[revPBE+D3(BJ)] InP (space group R-3m), under an applied pressure of 12 GPa: harmonic mean of the directional hole effective masses = 0.231 m0; vs expt.: InP (F-43m) at ambient pressure: hole mass = 0.64 m_e (density-of-states)
[r²SCAN] InB5N2Sb4 (space group P3m1): volume = 16 A^3/atom